Calculations on the reaction Mo(NMe2)4 → Mo(NMe2)3* + NMe2* (opening one of the surface's Si-Si bonds; Mo(NMe2)4 = tetrakis(dimethylamido)molybdenum) on H/Si(100)-(2×1) at one H per dimer atom (simulation cell cross-section 1.18 nm²) with HSE06-D3(BJ)//r2SCAN+rVV10 (remark: r2SCAN+rVV10 missed its lab check on barriers; a higher saddle may lie on the way; a structure isn't fully relaxed; an electron probably moves on adsorption; an unconfirmed saddle) yield a transition-state energy relative to the adsorbed state of 1.11 eV.

With ωB97M-V//r2SCAN+rVV10, we obtain for the reaction O-H* + MoOCl4 → O-MoCl4(OH)* (addition across a double bond) on α-cristobalite SiO2(101) with 4.9 single silanols per nm² (1.63 nm² cell) (remark: not checked against measurements; a higher saddle may lie on the way) a forward reaction barrier from the adsorbed state of 1.18 eV, a transition-state energy relative to the separated reactants of 0.21 eV, a reverse barrier height E_b,rev of 0.25 eV and an effective energy barrier (largest climb from any state to any later state on the path) of 1.18 eV.

Calculations on the reaction SnH4(g) → SnH3* + H* (dissociative adsorption; SnH3 goes to the Ge atom and H to the Si atom) at the two atoms of one dimer (bare Si and bare Ge) on clean Si(001)-(2×1) (periodic surface cell, 2.36 nm²) with HSE06-D3(BJ)//r2SCAN+rVV10 (remark: r2SCAN+rVV10 missed its lab check on barriers; a barrierless path may exist) yield a forward reaction barrier from the adsorbed state of 0.08 eV, a transition-state energy relative to the separated reactants of -0.75 eV and a reverse barrier height E_b,rev of 1.65 eV.

Calculations on the etch step (*N)3SiF + COF2(g) → (*N)2SiF2 + *N(COF) (COF2 breaking the Si-N back bond) on non-crystalline Si3N4 with areal densities of 4.3 fluorine atoms/nm² and 4.3 NH groups/nm² (cleavage of the 1.77 Å bond of the Si initially coordinated by F at 1.58 Å and N at 1.73, 1.77 and 1.80 Å, cell area 1.16 nm²) with r2SCAN+rVV10 (remark: this method missed its lab check on barriers; its edge-sharing tetrahedra may be unusually reactive; one patch of a glass that a learned potential made; one site of one small amorphous model; the surface is metastable, as it has a lower form) yield a ΔE‡ relative to the adsorbed reactants of 1.13 eV, a transition-state energy relative to the separated reactants of 0.52 eV, a back-reaction barrier of 1.93 eV and an overall reaction barrier, taken as the greatest climb from any state to one after it of 1.13 eV.

With rev-vdW-DF2//r2SCAN+rVV10, we obtain for the reaction H* + H* → H2(g) (recombinative desorption; both atoms leave one Ge atom) with both atoms from the first of two neighbouring top atoms that aren't dimerised (GeH-H and GeH-H) on H-covered Ge(001)-2×1, strained by −3.0% in its plane (periodic surface cell, 2.41 nm²) (remark: r2SCAN+rVV10 missed its lab check on barriers) a ΔE‡ of 1.49 eV and a barrier for the back reaction of the adsorbed products of 0.73 eV.